{"formula": "amorphous In-Ga-Zn oxide (In:Ga:Zn = 1:1:2)", "case": "In atom (neighbours O at 2.07, 2.15, 2.18, 2.22, 2.23 and 2.33 Å; nearest metal Zn at 2.99 Å; 4.77 Å from the defect) at an O vacancy holding one H (charge 0; as H on metal; the missing O was bonded to 2 In and 2 Zn; nearest metals In at 2.0 Å, Zn at 2.1 Å, In at 2.2 Å, Zn at 2.2 Å and Zn at 3.5 Å)", "xc": "LAK on r2SCAN geometries", "remark": "not checked against measurements; a learned potential made the glass; the isotropic part lacks core polarization; this form is never the stable one in HSE06", "¹¹⁵In isotropic hyperfine coupling constant [MHz]": 54.1, "principal ¹¹⁵In hyperfine coupling constant of least magnitude [MHz]": 53.4, "¹¹⁵In A-tensor principal value (middle by absolute value) [MHz]": 53.9, "A_max(¹¹⁵In) (hyperfine principal value of largest magnitude) [MHz]": 55.0}
{"formula": "amorphous In-Ga-Zn oxide (In:Ga:Zn = 2:1:1)", "case": "In atom (neighbours O at 2.09, 2.11, 2.16 and 2.28 Å; nearest metal Ga at 2.81 Å; 3.17 Å from the defect) with the most spin in its sphere at an O vacancy (charge +1; the missing O was bonded to 2 In, 1 Ga and 1 Zn; nearest metals Ga at 2.2 Å, Zn at 2.2 Å, In at 2.4 Å, In at 2.7 Å and In at 3.2 Å)", "xc": "HSE06 on r2SCAN geometries", "remark": "not checked against measurements; a learned potential made the glass; this method's Ga and In couplings were 30 to 70% too small in two measured radicals; the isotropic part lacks core polarization; this form is never the stable one in HSE06", "¹¹⁵In isotropic hyperfine coupling constant [MHz]": 4059, "principal ¹¹⁵In hyperfine coupling constant of least magnitude [MHz]": 3974, "¹¹⁵In A-tensor principal value (middle by absolute value) [MHz]": 3982, "A_max(¹¹⁵In) (hyperfine principal value of largest magnitude) [MHz]": 4219}
{"formula": "amorphous InGaO_x (In/Ga = 1/2)", "case": "In atom (neighbours O at 2.19, 2.21, 2.22, 2.24, 2.26 and 2.45 Å; nearest metal Ga at 3.10 Å; 7.64 Å from the defect) at an O vacancy holding one H (charge 0; as H on metal; the missing O was bonded to 4 In; nearest metals In at 2.0 Å, In at 2.3 Å, In at 2.4 Å, Ga at 3.4 Å and Ga at 3.6 Å)", "xc": "LAK on r2SCAN geometries", "remark": "not checked against measurements; a learned potential made the glass; it may ionize in a larger cell; the isotropic part lacks core polarization; this form is never the stable one in HSE06", "¹¹⁵In isotropic hyperfine coupling constant [MHz]": 234, "principal ¹¹⁵In hyperfine coupling constant of least magnitude [MHz]": 233, "¹¹⁵In A-tensor principal value (middle by absolute value) [MHz]": 234, "A_max(¹¹⁵In) (hyperfine principal value of largest magnitude) [MHz]": 235}
{"formula": "amorphous InZnO_x (In/Zn = 5/1)", "case": "In atom (neighbours O at 2.06, 2.14, 2.18 and 2.24 Å; nearest metal In at 3.29 Å; 1.95 Å from the defect) with the most spin in its sphere at an O vacancy with one H 2.5 Å away (charge 0; as H on metal; the missing O was bonded to 3 In and 1 Zn; the metals nearest to the vacant site are In at 2.0 Å, In at 2.4 Å, In at 2.5 Å, In at 2.5 Å and Zn at 3.7 Å)", "xc": "DFT-r2SCAN", "remark": "not checked against measurements; a learned potential made the glass; it may ionize in a larger cell; this method's Ga and In couplings were 30 to 70% too small in two measured radicals; the isotropic part lacks core polarization; this form is never the stable one in HSE06", "¹¹⁵In isotropic hyperfine coupling constant [MHz]": 3409, "principal ¹¹⁵In hyperfine coupling constant of least magnitude [MHz]": 3323, "¹¹⁵In A-tensor principal value (middle by absolute value) [MHz]": 3326, "A_max(¹¹⁵In) (hyperfine principal value of largest magnitude) [MHz]": 3579}